First-principles data

According to DFT-PBEsol, the (100) LaRhPF surface in P4/nmm (5.8 Å film) has a specific surface energy of 1.32 J/m2. At the WC level, TaN in P-62m shows an electronic DOS in a window of about ±0.2 eV centered on the Fermi energy of 0.100 states/eV per atom. According to DFT-PBEsol, I at the Se position (ISe) (next to 2 Hg and 2 Zn) in HgZn2SSe2 in Imm2 (1 in 10) has a substitution energy E_sub of 0.89 eV. According to DFT-PBEsol, Mn at the Fe position (Mn_Fe) in V6FeIr in Pm-3 (1 in 4) has a substitution energy E_sub of 0.15 eV. At the GW (G0W0 from PBE) level, Pb2PdCl6 in P21/c shows a calculated largest gap near EF of 2.969 eV and a calculated energy separation between the highest filled and lowest empty states of 2.969 eV. At the HISS level, IrGa2 in P-62m shows an electronic DOS in a window of about ±0.4 eV centered on the Fermi energy of 0.191 states/eV per atom. According to EV93, CsPbBr3 in Cmcm (remark: doubtful: the result may have an error that comes from the set-up or the analysis) has an effective mass of electrons of 0.63 m_0. According to hybrid DFT (HSE06), Na substituting for Al (site 1 of 3) in MoAl5 in P6322 (1 in 40) has an electronic DOS in a window of about ±0.4 eV centered on the Fermi energy of 0.158 states/eV per atom.